DFT results

Task: estimate the LAK on r²SCAN geometries result for an O atom (bonded to 1 In, 1 Ga and 2 Zn; to 1 In, 1 Ga and 1 Zn without the defect; 3.53 Å from the defect) at an O vacancy (charge 0; the missing O was bonded to 2 In and 1 Ga; nearest metals In at 1.9 Å, In at 1.9 Å, Ga at 3.0 Å, In at 3.1 Å and Ga at 3.5 Å) in amorphous InGaZnO$_4$ (a-InGaZnO$_4$) (remark: such values missed their lab check; a learned potential made the glass).
Answer: ¹⁷O quadrupole coupling C_Q (eQV_zz/h) 3.37 MHz